Relaxed structures from a DFT study of Ag on Ga's site in GaP (F-43m)

They can include metastable forms and reference structures, such as a clean host or a free molecule. Learned potentials proposed many of the starting structures, and made any amorphous part.

A periodic cell (AgGa107P108, charge -2), relaxed in HSE06:
216
Lattice="0 0 16.3558 0 16.3559 0 -16.3559 0 0" pbc="T T T"
Ga -10.922 0 0
Ga -5.433 0 0.001
Ga -13.636 2.72 0.046
Ga -8.178 2.723 0
Ga 0 5.434 0.001
Ga -10.894 5.462 0.004
Ga -13.633 8.178 0
Ga -8.178 8.178 -0.001
Ga -2.723 8.178 0
Ga -5.462 10.894 0.004
Ga 0 10.922 0
Ga -8.178 13.633 0
Ga -2.719 13.636 0.046
P -14.954 1.403 1.402
P -9.544 1.363 1.362
P -4.073 1.36 1.361
P -12.245 4.112 1.363
P -6.813 4.089 1.364
P -1.36 4.073 1.361
P -14.993 6.812 1.363
P -9.533 6.823 1.366
P -4.089 6.814 1.364
P -12.268 9.543 1.363
P -6.823 9.534 1.366
P -1.363 9.544 1.362
P -4.112 12.245 1.363
P -14.996 12.284 1.36
P -9.543 12.268 1.363
P -12.284 14.996 1.36
P -6.812 14.993 1.363
P -1.404 14.954 1.402
Ga -13.638 0.046 2.718
Ga -8.178 0 2.723
Ga -16.31 2.719 2.72
Ga -10.908 2.729 2.729
Ga -5.438 2.714 2.714
Ga -13.627 5.449 2.729
Ga -8.176 5.45 2.726
Ga -2.713 5.438 2.714
Ga -10.906 8.181 2.725
Ga -5.45 8.176 2.726
Ga 0 8.178 2.723
Ga -13.643 10.918 2.713
Ga -8.181 10.907 2.725
Ga -2.729 10.908 2.729
Ga -10.918 13.643 2.713
Ga -5.449 13.627 2.729
Ga -0.046 13.638 2.718
Ga -2.719 16.31 2.72
P -12.246 1.363 4.11
P -6.814 1.364 4.089
P -1.361 1.361 4.072
P -14.993 4.112 4.111
P -9.538 4.091 4.091
P -4.086 4.086 4.086
P -12.265 6.819 4.091
P -6.814 6.814 4.09
P -1.364 6.814 4.089
P -14.992 9.543 4.088
P -9.542 9.543 4.09
P -4.091 9.538 4.091
P -1.363 12.246 4.11
P -12.271 12.271 4.085
P -6.819 12.265 4.091
P -14.996 14.996 4.072
P -9.543 14.993 4.088
P -4.112 14.993 4.111
Ga 0 0 5.434
Ga -13.627 2.729 5.448
Ga -2.713 2.714 5.439
Ga -5.447 5.447 5.447
Ga -13.631 8.181 5.449
Ga -10.909 10.909 5.447
Ga -13.643 13.643 5.438
Ga -8.181 13.631 5.449
Ga -2.729 13.627 5.448
Ga -10.895 0.006 5.461
Ga -8.176 2.726 5.45
Ga -16.352 5.462 5.462
Ga -10.904 5.452 5.452
Ga -8.178 8.178 5.451
Ga -2.726 8.176 5.45
Ga -5.452 10.904 5.452
Ga -0.005 10.895 5.461
Ga -5.462 16.352 5.462
P -14.993 1.363 6.812
P -9.534 1.366 6.822
P -4.089 1.364 6.814
P -12.265 4.091 6.818
P -6.813 4.09 6.814
P -1.364 4.089 6.814
P -14.99 6.823 6.822
P -9.54 6.816 6.816
P -4.09 6.814 6.814
P -12.266 9.543 6.813
P -6.816 9.54 6.816
P -1.366 9.534 6.822
P -14.992 12.268 6.813
P -9.542 12.266 6.813
P -4.091 12.265 6.818
P -12.267 14.993 6.813
P -6.823 14.99 6.822
P -1.363 14.994 6.812
Ga -13.633 0 8.178
Ga -8.178 0.001 8.178
Ga -2.723 0 8.178
Ga -10.906 2.726 8.18
Ga -5.449 2.726 8.176
Ga 0 2.723 8.178
Ga -13.63 5.45 8.18
Ga -2.726 5.449 8.176
Ga -8.178 5.451 8.178
Ga -10.905 8.178 8.178
Ga -5.451 8.178 8.178
Ga -0.001 8.178 8.178
Ga -13.631 10.907 8.175
Ga -8.178 10.905 8.178
Ga -2.726 10.906 8.18
Ga -10.906 13.631 8.175
Ga -5.45 13.63 8.18
Ga 0 13.633 8.178
P -12.267 1.364 9.542
P -6.822 1.366 9.534
P -1.362 1.362 9.544
P -14.992 4.089 9.542
P -9.542 4.09 9.542
P -4.09 4.09 9.539
P -12.266 6.814 9.542
P -6.815 6.815 9.541
P -1.366 6.822 9.534
P -14.99 9.534 9.533
P -9.54 9.54 9.54
P -4.09 9.542 9.542
P -12.265 12.265 9.537
P -6.814 12.266 9.542
P -1.364 12.267 9.542
P -14.993 14.993 9.544
P -9.533 14.99 9.533
P -4.089 14.992 9.542
Ga -5.461 0.005 10.895
Ga 0.001 0 10.922
Ga -13.642 2.714 10.918
Ga -8.179 2.726 10.907
Ga -2.728 2.728 10.909
Ga -10.908 5.447 10.909
Ga -5.451 5.451 10.905
Ga -0.005 5.461 10.895
Ga -13.63 8.176 10.906
Ga -8.178 8.178 10.905
Ga -2.725 8.18 10.907
Ga -16.352 10.894 10.894
Ga -10.904 10.904 10.904
Ga -5.447 10.909 10.909
Ga -13.627 13.627 10.907
Ga -8.176 13.63 10.906
Ga -2.713 13.642 10.918
Ga -10.894 16.352 10.894
P -4.11 1.361 12.246
P -1.361 4.11 12.246
P -14.993 12.245 12.244
P -12.245 14.993 12.244
P -14.995 1.36 12.283
P -9.542 1.364 12.267
P -12.27 4.086 12.27
P -6.817 4.09 12.266
P -14.992 6.814 12.267
P -9.542 6.814 12.266
P -4.09 6.817 12.266
P -12.265 9.538 12.265
P -6.813 9.542 12.266
P -1.364 9.542 12.267
P -9.538 12.265 12.265
P -4.086 12.27 12.27
P -6.814 14.992 12.267
P -1.36 14.995 12.283
Ga -8.177 0 13.633
Ga -2.718 0.044 13.638
Ga -10.917 2.714 13.642
Ga -5.447 2.728 13.628
Ga -0.044 2.718 13.638
Ga -13.642 5.438 13.642
Ga -8.179 5.449 13.63
Ga -2.728 5.447 13.628
Ga -10.906 8.176 13.63
Ga -5.449 8.18 13.63
Ga 0 8.178 13.633
Ga -13.627 10.908 13.627
Ga -8.176 10.906 13.63
Ga -2.714 10.917 13.642
Ga -16.31 13.636 13.636
Ga -10.908 13.627 13.627
Ga -5.438 13.642 13.642
Ga -13.636 16.31 13.637
P -12.283 1.361 14.995
P -6.811 1.362 14.994
P -1.403 1.403 14.953
P -14.995 4.073 14.996
P -9.542 4.089 14.992
P -4.11 4.11 14.995
P -12.267 6.814 14.992
P -6.822 6.822 14.99
P -1.362 6.811 14.994
P -14.993 9.544 14.993
P -9.534 9.534 14.99
P -4.089 9.542 14.992
P -12.246 12.246 14.993
P -6.814 12.267 14.992
P -1.361 12.283 14.995
P -14.954 14.954 14.952
P -9.544 14.994 14.993
P -4.073 14.995 14.996
Ga -2.718 2.718 16.312
Ga -13.638 13.638 16.31
Ag -0.002 0.002 16.354
Ga -5.461 5.461 16.351
Ga -10.895 10.895 16.35

A periodic cell (AgGa107P108, charge -1, net moment 1 μB), relaxed in HSE06:
216
Lattice="0 0 16.3558 0 16.3559 0 -16.3559 0 0" pbc="T T T"
Ga 0.001 0 0.003
Ga -13.631 2.724 0.003
Ga -8.178 2.727 -0.001
Ga -2.727 2.727 0.003
Ga -10.907 5.45 0.006
Ga -5.458 5.454 0.001
Ga -0.002 5.451 0.004
Ga -13.631 8.174 0.007
Ga -8.181 8.177 0.002
Ga -2.73 8.181 0
Ga -10.905 10.902 0.002
Ga -5.453 10.905 -0.001
Ga -13.627 13.627 0.001
Ga -8.177 13.631 -0.001
Ga -10.9 16.354 0
P -14.994 1.362 1.366
P -9.537 1.361 1.361
P -4.092 1.362 1.363
P -12.27 4.088 1.369
P -6.828 4.092 1.358
P -1.365 4.089 1.366
P -14.994 6.813 1.369
P -9.545 6.815 1.367
P -4.096 6.82 1.359
P -12.266 9.538 1.366
P -6.817 9.542 1.362
P -1.367 9.549 1.356
P -14.989 12.255 1.356
P -9.54 12.266 1.362
P -4.091 12.27 1.36
P -12.261 14.989 1.36
P -6.814 14.994 1.361
P -1.365 14.991 1.362
Ga -8.176 -0.001 2.728
Ga -2.72 0.008 2.732
Ga -10.905 2.72 2.727
Ga -5.467 2.73 2.714
Ga -0.004 2.723 2.737
Ga -13.644 5.438 2.742
Ga -8.187 5.45 2.732
Ga -2.734 5.457 2.725
Ga -10.911 8.171 2.733
Ga -5.457 8.178 2.727
Ga -0.007 8.187 2.718
Ga -13.631 10.897 2.73
Ga -8.18 10.902 2.727
Ga -2.73 10.905 2.725
Ga -10.903 13.627 2.727
Ga -5.451 13.633 2.726
Ga 0 13.612 2.709
Ga -13.628 16.349 2.724
P -12.265 1.359 4.084
P -6.816 1.363 4.089
P -1.365 1.361 4.097
P -15.006 4.083 4.107
P -9.55 4.087 4.096
P -4.116 4.092 4.061
P -12.275 6.808 4.096
P -6.824 6.816 4.088
P -1.37 6.835 4.069
P -14.995 9.535 4.092
P -9.544 9.537 4.089
P -4.096 9.546 4.085
P -12.264 12.259 4.087
P -6.816 12.269 4.086
P -1.365 12.263 4.086
P -14.989 14.958 4.055
P -9.539 14.991 4.087
P -4.089 14.994 4.089
Ga -2.728 2.77 5.437
Ga -5.452 5.456 5.449
Ga -2.733 8.179 5.448
Ga -13.626 13.626 5.448
Ga -16.325 16.332 5.423
Ga -5.444 0.008 5.457
Ga -13.663 2.684 5.472
Ga -8.181 2.725 5.456
Ga -10.928 5.435 5.469
Ga -0.049 5.448 5.454
Ga -13.645 8.161 5.466
Ga -8.187 8.173 5.454
Ga -10.907 10.897 5.454
Ga -5.457 10.904 5.451
Ga -0.002 10.901 5.454
Ga -8.177 13.631 5.452
Ga -2.724 13.63 5.453
Ga -10.908 16.351 5.451
P -14.981 1.268 6.783
P -9.547 1.363 6.817
P -4.077 1.375 6.805
P -12.299 4.075 6.827
P -6.814 4.089 6.815
P -1.426 4.129 6.775
P -15.008 6.795 6.821
P -9.55 6.808 6.817
P -4.116 6.842 6.812
P -12.271 9.535 6.816
P -6.827 9.546 6.812
P -1.365 9.538 6.815
P -14.992 12.265 6.814
P -9.535 12.258 6.812
P -4.091 12.265 6.813
P -12.243 14.965 6.813
P -6.814 14.996 6.814
P -1.354 14.99 6.802
Ga -2.729 5.466 8.135
Ga -13.625 16.341 8.144
Ga -8.18 0.003 8.177
Ga -2.7 0.017 8.162
Ag -16.33 2.749 8.154
Ga -10.923 2.722 8.182
Ga -5.44 2.728 8.177
Ga -13.668 5.425 8.216
Ga -8.181 5.448 8.179
Ga -10.908 8.175 8.183
Ga -5.467 8.191 8.174
Ga -0.005 8.167 8.182
Ga -13.632 10.901 8.179
Ga -8.178 10.905 8.178
Ga -2.727 10.902 8.177
Ga -16.354 13.634 8.178
Ga -10.892 13.617 8.176
Ga -5.448 13.634 8.175
P -12.286 1.362 9.541
P -6.813 1.367 9.538
P -9.547 4.087 9.541
P -4.078 4.099 9.531
P -12.27 6.815 9.544
P -6.817 6.815 9.541
P -1.366 6.807 9.543
P -14.994 9.538 9.542
P -9.539 9.542 9.542
P -4.092 9.542 9.542
P -12.263 12.263 9.542
P -6.813 12.271 9.54
P -1.362 12.266 9.539
P -14.983 14.988 9.539
P -9.542 14.994 9.542
P -4.079 15.001 9.533
P -1.37 1.321 9.594
P -14.986 4.116 9.642
Ga -10.915 0.008 10.895
Ga -5.443 0.008 10.897
Ga -8.18 2.727 10.902
Ga -2.706 2.743 10.895
Ga -13.624 2.754 10.922
Ga -5.445 5.448 10.897
Ga -16.33 5.48 10.931
Ga -10.908 5.452 10.908
Ga -13.629 8.178 10.91
Ga -8.177 8.177 10.904
Ga -2.721 8.172 10.897
Ga -10.901 10.904 10.905
Ga -5.45 10.907 10.902
Ga 0 10.902 10.904
Ga -13.63 13.628 10.902
Ga -8.176 13.636 10.902
Ga -2.72 13.635 10.9
Ga -16.339 16.347 10.915
P -14.982 1.364 12.276
P -9.542 1.362 12.266
P -4.083 1.371 12.264
P -12.244 4.09 12.295
P -6.815 4.091 12.264
P -1.358 4.103 12.275
P -14.99 6.848 12.302
P -9.54 6.817 12.268
P -4.089 6.816 12.266
P -12.262 9.543 12.27
P -6.814 9.544 12.266
P -1.366 9.542 12.268
P -14.991 12.264 12.269
P -9.537 12.27 12.266
P -4.088 12.272 12.264
P -12.266 14.993 12.267
P -6.808 14.998 12.262
P -1.358 14.983 12.277
Ga -13.629 0.001 13.634
Ga -8.176 0.002 13.624
Ga -2.721 0.004 13.626
Ga -10.892 2.727 13.643
Ga -5.451 2.73 13.628
Ga 0.001 2.727 13.628
Ga -13.627 5.456 13.634
Ga -8.178 5.452 13.629
Ga -2.726 5.453 13.633
Ga -10.904 8.177 13.632
Ga -5.451 8.178 13.627
Ga -0.001 8.195 13.648
Ga -13.628 10.903 13.632
Ga -8.177 10.905 13.629
Ga -2.727 10.907 13.626
Ga -16.352 13.624 13.636
Ga -10.903 13.632 13.627
Ga -5.45 13.634 13.626
P -12.262 1.362 14.998
P -6.814 1.363 14.99
P -1.362 1.364 14.995
P -14.992 4.09 14.996
P -9.535 4.092 15.001
P -4.092 4.091 14.996
P -12.264 6.817 15
P -6.817 6.818 14.991
P -1.365 6.819 14.998
P -14.989 9.548 15.004
P -9.54 9.542 14.993
P -4.091 9.544 14.99
P -12.263 12.267 14.992
P -6.814 12.269 14.99
P -1.365 12.266 14.994
P -14.99 14.99 14.997
P -9.537 14.993 14.989
P -4.088 14.996 14.988
Ga -5.45 0.002 16.353
Ga -0.002 10.906 16.354
Ga -2.726 13.634 16.353

A periodic cell (AgGa107P108, net moment 2 μB), relaxed in HSE06:
216
Lattice="0 0 16.3558 0 16.3559 0 -16.3559 0 0" pbc="T T T"
Ga -8.176 2.726 -0.001
Ga -13.63 8.176 0.001
Ga -2.726 8.176 -0.001
Ga -16.352 10.903 0.004
Ga -10.892 10.892 0.006
Ga -13.601 13.601 0.014
Ga -8.176 13.63 0.001
Ga -10.903 16.352 0.004
P -4.08 1.37 1.349
P -1.37 4.08 1.349
P -14.928 1.368 1.427
P -9.539 1.362 1.363
P -12.268 4.087 1.364
P -6.814 4.09 1.361
P -14.995 6.813 1.361
P -9.541 6.813 1.364
P -4.09 6.814 1.361
P -12.263 9.535 1.365
P -6.813 9.54 1.364
P -1.362 9.539 1.363
P -14.983 12.254 1.372
P -9.535 12.263 1.365
P -4.087 12.268 1.364
P -1.368 14.928 1.428
P -12.254 14.983 1.372
P -6.813 14.995 1.361
Ga -8.176 -0.001 2.726
Ga -2.72 0.009 2.717
Ga -10.904 2.722 2.726
Ga -5.446 2.723 2.718
Ga -0.01 2.719 2.716
Ga -8.177 5.449 2.725
Ga -2.723 5.446 2.718
Ga -13.633 5.45 2.723
Ga -10.902 8.173 2.728
Ga -5.449 8.177 2.725
Ga 0.001 8.176 2.726
Ga -13.623 10.894 2.733
Ga -8.174 10.902 2.728
Ga -2.722 10.903 2.726
Ga -10.894 13.623 2.733
Ga -5.451 13.633 2.723
Ga -16.342 13.602 2.754
Ga -13.602 16.342 2.753
P -12.247 1.362 4.109
P -6.813 1.364 4.086
P -1.361 1.361 4.091
P -14.992 4.087 4.087
P -9.541 4.089 4.088
P -4.088 4.088 4.085
P -12.267 6.811 4.089
P -6.815 6.815 4.087
P -1.364 6.812 4.086
P -14.991 9.535 4.093
P -9.539 9.539 4.09
P -4.089 9.541 4.088
P -1.362 12.247 4.109
P -12.263 12.263 4.093
P -6.811 12.267 4.089
P -14.984 14.984 4.102
P -9.535 14.991 4.093
P -4.087 14.992 4.088
Ga -8.178 2.726 5.449
Ga -5.452 5.452 5.447
Ga -2.726 8.177 5.449
Ga -5.451 0.004 5.452
Ga -13.63 2.722 5.452
Ga -2.727 2.727 5.451
Ga -10.904 5.449 5.452
Ga -0.004 5.451 5.451
Ga -13.628 8.173 5.454
Ga -8.177 8.177 5.451
Ga -16.35 10.892 5.464
Ga -10.901 10.901 5.455
Ga -5.449 10.904 5.452
Ga -13.623 13.623 5.462
Ga -8.174 13.628 5.454
Ga -2.722 13.63 5.452
Ga -16.352 16.352 5.453
Ga -10.892 16.35 5.464
P -14.993 1.362 6.817
P -9.538 1.365 6.818
P -4.089 1.364 6.815
P -12.268 4.089 6.814
P -6.817 4.092 6.81
P -1.364 4.089 6.815
P -14.992 6.813 6.815
P -9.542 6.815 6.814
P -4.092 6.817 6.81
P -12.266 9.539 6.817
P -6.815 9.542 6.814
P -1.365 9.538 6.818
P -14.991 12.263 6.821
P -9.539 12.266 6.817
P -4.089 12.268 6.815
P -12.263 14.991 6.821
P -6.813 14.992 6.816
P -1.362 14.993 6.817
Ga -13.63 -0.001 8.18
Ga -8.18 0.002 8.176
Ga -2.726 0.001 8.18
Ga -10.907 2.726 8.178
Ga -5.456 2.729 8.173
Ga -0.002 2.726 8.18
Ga -13.632 5.449 8.179
Ga -8.18 5.453 8.176
Ga -2.729 5.456 8.173
Ga -10.905 8.177 8.179
Ga -5.453 8.18 8.176
Ga -0.002 8.18 8.176
Ga -13.628 10.902 8.182
Ga -8.177 10.905 8.179
Ga -2.726 10.907 8.179
Ga -10.902 13.628 8.182
Ga -5.449 13.631 8.18
Ga 0.001 13.63 8.18
P -12.27 1.364 9.544
P -6.826 1.368 9.53
P -1.365 1.365 9.543
P -14.995 4.09 9.542
P -9.546 4.092 9.538
P -4.096 4.096 9.531
P -12.269 6.815 9.541
P -6.819 6.819 9.537
P -1.368 6.826 9.53
P -14.992 9.541 9.543
P -9.542 9.542 9.541
P -4.092 9.546 9.539
P -12.267 12.267 9.545
P -6.815 12.269 9.541
P -1.364 12.27 9.544
P -14.995 14.995 9.543
P -9.54 14.992 9.543
P -4.09 14.995 9.542
Ga -10.904 0.004 10.905
Ga -5.468 0.005 10.888
Ga -0.002 0.002 10.909
Ga -13.638 2.723 10.91
Ga -8.183 2.729 10.9
Ga -2.735 2.735 10.897
Ga -10.909 5.452 10.904
Ga -5.456 5.456 10.9
Ga -0.005 5.468 10.888
Ga -13.631 8.177 10.907
Ga -8.18 8.18 10.903
Ga -2.729 8.183 10.9
Ga -10.904 10.904 10.906
Ga -5.452 10.909 10.904
Ga -0.004 10.905 10.905
Ga -13.633 13.633 10.905
Ga -8.176 13.631 10.907
Ga -2.723 13.638 10.91
P -4.12 1.374 12.236
P -1.374 4.12 12.236
P -15.007 1.369 12.277
P -9.541 1.364 12.267
P -12.271 4.088 12.268
P -6.825 4.096 12.26
P -14.995 6.814 12.266
P -9.546 6.817 12.264
P -4.096 6.825 12.26
P -12.268 9.541 12.267
P -6.817 9.546 12.264
P -1.364 9.541 12.267
P -14.992 12.268 12.269
P -9.541 12.268 12.267
P -4.088 12.271 12.268
P -12.268 14.992 12.269
P -6.814 14.995 12.266
P -1.369 15.007 12.277
Ga -13.639 0.009 13.637
Ga -8.176 0.001 13.63
Ga -2.746 0.046 13.611
Ga -10.905 2.727 13.629
Ga -5.459 2.735 13.621
Ga -0.046 2.746 13.61
Ga -13.638 5.446 13.633
Ga -8.183 5.456 13.627
Ga -2.735 5.459 13.621
Ga -10.907 8.177 13.63
Ga -5.456 8.183 13.627
Ga -0.001 8.176 13.63
Ga -13.63 10.903 13.634
Ga -8.177 10.907 13.63
Ga -2.727 10.905 13.629
Ga -10.903 13.63 13.634
Ga -5.446 13.638 13.633
Ga -0.009 13.639 13.637
P -1.426 1.427 14.931
P -12.264 1.361 14.995
P -6.813 1.365 14.99
P -15.007 4.08 14.986
P -9.541 4.089 14.992
P -4.121 4.12 14.982
P -12.27 6.813 14.992
P -6.826 6.826 14.988
P -1.365 6.813 14.99
P -14.993 9.539 14.994
P -9.538 9.538 14.99
P -4.089 9.541 14.992
P -12.246 12.246 14.994
P -6.812 12.27 14.992
P -1.361 12.265 14.995
P -14.927 14.928 14.989
P -9.539 14.993 14.994
P -4.08 15.007 14.987
Ag -0.033 0.032 16.323
Ga -13.639 2.72 16.346
Ga -2.747 2.747 16.31
Ga -2.72 13.639 16.347
Ga -5.447 0.002 16.354
Ga -0.002 5.447 16.354
Ga -10.904 5.451 16.352
Ga -5.468 5.468 16.351
Ga -8.18 8.18 16.354
Ga -5.451 10.904 16.352

A periodic cell (AgGa107P108, charge +1, net moment 3 μB), relaxed in HSE06:
216
Lattice="0 0 16.3558 0 16.3559 0 -16.3559 0 0" pbc="T T T"
Ga -10.899 0 0
Ga -5.459 0 0
Ga -8.178 2.727 0
Ga -2.741 2.741 0.024
Ga -5.456 5.456 0.005
Ga 0 5.459 0
Ga -13.628 8.179 0
Ga -2.727 8.178 0
Ga -10.898 10.898 0.004
Ga 0 10.9 0
Ga -13.618 13.618 0.009
Ga -8.179 13.628 0
Ag -16.347 16.345 0.011
P -14.936 1.432 1.418
P -9.54 1.363 1.363
P -4.098 1.363 1.367
P -12.256 4.101 1.369
P -6.817 4.09 1.364
P -1.363 4.098 1.367
P -14.993 6.818 1.363
P -9.539 6.818 1.366
P -4.09 6.817 1.364
P -12.267 9.541 1.363
P -6.818 9.539 1.366
P -1.363 9.54 1.363
P -14.994 12.265 1.362
P -9.541 12.267 1.363
P -4.101 12.256 1.37
P -1.432 14.937 1.419
P -12.264 14.994 1.362
P -6.818 14.993 1.363
Ga -8.179 0 2.728
Ga -2.745 0.015 2.744
Ga -10.899 2.726 2.726
Ga -5.459 2.732 2.732
Ga -0.015 2.745 2.744
Ga -13.63 5.458 2.725
Ga -8.178 5.453 2.727
Ga -2.732 5.459 2.732
Ga -10.904 8.18 2.726
Ga -5.453 8.178 2.727
Ga 0 8.179 2.728
Ga -13.628 10.902 2.728
Ga -8.18 10.904 2.726
Ga -2.726 10.899 2.726
Ga -16.348 13.618 2.738
Ga -10.902 13.628 2.728
Ga -5.458 13.63 2.726
Ga -13.618 16.347 2.738
P -12.258 1.368 4.097
P -6.818 1.363 4.09
P -1.364 1.364 4.095
P -14.986 4.1 4.1
P -9.54 4.091 4.091
P -4.09 4.09 4.09
P -12.266 6.817 4.09
P -6.815 6.815 4.091
P -1.363 6.818 4.09
P -14.993 9.541 4.089
P -9.541 9.541 4.09
P -4.09 9.54 4.091
P -12.267 12.267 4.089
P -6.817 12.266 4.09
P -1.368 12.258 4.098
P -14.994 14.994 4.091
P -9.541 14.993 4.089
P -4.101 14.986 4.1
Ga -5.459 0.007 5.46
Ga 0 0 5.456
Ga -13.63 2.726 5.456
Ga -8.178 2.728 5.454
Ga -2.731 2.731 5.457
Ga -10.904 5.453 5.452
Ga -5.453 5.454 5.454
Ga -0.007 5.459 5.459
Ga -13.629 8.18 5.452
Ga -8.179 8.179 5.452
Ga -2.728 8.178 5.454
Ga -16.352 10.898 5.458
Ga -10.904 10.904 5.452
Ga -5.453 10.904 5.452
Ga -13.628 13.628 5.454
Ga -8.18 13.63 5.452
Ga -2.726 13.63 5.456
Ga -10.898 16.352 5.458
P -14.993 1.363 6.816
P -9.539 1.364 6.817
P -4.09 1.364 6.817
P -12.265 4.09 6.816
P -6.815 4.089 6.816
P -1.364 4.09 6.817
P -14.99 6.818 6.816
P -9.541 6.815 6.815
P -4.089 6.815 6.816
P -12.266 9.541 6.814
P -6.815 9.541 6.815
P -1.364 9.539 6.817
P -14.993 12.267 6.815
P -9.541 12.266 6.815
P -4.09 12.265 6.816
P -12.267 14.993 6.815
P -6.818 14.99 6.817
P -1.363 14.993 6.816
Ga -13.628 0 8.177
Ga -8.177 0.003 8.179
Ga -2.727 0 8.178
Ga -10.901 2.728 8.177
Ga -5.453 2.728 8.18
Ga 0 2.727 8.178
Ga -13.629 5.453 8.178
Ga -8.178 5.453 8.178
Ga -2.727 5.453 8.18
Ga -10.904 8.179 8.177
Ga -5.453 8.178 8.178
Ga -0.003 8.177 8.179
Ga -13.629 10.904 8.176
Ga -8.179 10.904 8.177
Ga -2.728 10.901 8.178
Ga -10.904 13.63 8.176
Ga -5.453 13.629 8.178
Ga 0 13.628 8.177
P -12.265 1.364 9.538
P -6.814 1.364 9.541
P -1.363 1.363 9.539
P -14.992 4.09 9.539
P -9.539 4.089 9.541
P -4.089 4.089 9.543
P -12.265 6.815 9.541
P -6.814 6.815 9.541
P -1.364 6.814 9.541
P -14.99 9.539 9.538
P -9.541 9.541 9.54
P -4.089 9.54 9.541
P -12.266 12.266 9.539
P -6.815 12.265 9.541
P -1.363 12.266 9.538
P -14.993 14.993 9.538
P -9.539 14.99 9.538
P -4.09 14.992 9.539
Ga -10.896 0.007 10.896
Ga 0 0 10.897
Ga -13.624 2.732 10.897
Ga -8.176 2.728 10.903
Ga -2.724 2.724 10.901
Ga -16.351 5.456 10.9
Ga -10.901 5.454 10.902
Ga -5.452 5.452 10.904
Ga -13.629 8.178 10.902
Ga -8.178 8.178 10.903
Ga -2.727 8.176 10.903
Ga -10.904 10.904 10.903
Ga -5.453 10.902 10.902
Ga -0.007 10.897 10.897
Ga -13.63 13.63 10.897
Ga -8.178 13.629 10.903
Ga -2.732 13.624 10.897
Ga -5.456 16.351 10.9
P -14.989 1.363 12.258
P -9.538 1.364 12.266
P -4.093 1.366 12.263
P -12.265 4.09 12.266
P -6.813 4.089 12.267
P -1.366 4.094 12.262
P -14.992 6.817 12.266
P -9.539 6.815 12.266
P -4.089 6.813 12.267
P -12.265 9.54 12.265
P -6.815 9.54 12.266
P -1.364 9.539 12.266
P -14.986 12.256 12.256
P -9.54 12.265 12.265
P -4.09 12.266 12.266
P -12.256 14.987 12.255
P -6.817 14.992 12.266
P -1.363 14.989 12.258
Ga -13.611 0.016 13.61
Ga -8.178 0 13.629
Ga -16.331 2.742 13.614
Ga -10.898 2.731 13.625
Ga -5.455 2.724 13.632
Ga -13.624 5.459 13.624
Ga -8.176 5.453 13.628
Ga -2.724 5.455 13.632
Ga -10.901 8.179 13.628
Ga -5.453 8.176 13.628
Ga 0 8.178 13.629
Ga -13.629 10.9 13.63
Ga -8.178 10.902 13.628
Ga -2.731 10.899 13.625
Ga -10.899 13.63 13.63
Ga -5.459 13.624 13.624
Ga -0.015 13.612 13.611
Ga -2.741 16.332 13.615
P -1.417 1.418 14.938
P -14.936 14.938 14.924
P -12.26 1.365 14.991
P -6.817 1.363 14.993
P -14.989 4.098 14.993
P -9.538 4.09 14.992
P -4.093 4.093 14.99
P -12.265 6.818 14.992
P -6.814 6.815 14.992
P -1.363 6.817 14.993
P -14.993 9.54 14.992
P -9.539 9.539 14.992
P -4.09 9.539 14.992
P -12.258 12.259 14.988
P -6.818 12.266 14.992
P -1.364 12.261 14.992
P -9.54 14.993 14.992
P -4.098 14.989 14.993
Ga -13.611 2.746 16.34
Ga -10.896 5.46 16.349
Ga -5.459 10.896 16.349
Ga -2.745 13.612 16.341
Ga -8.177 8.177 16.353
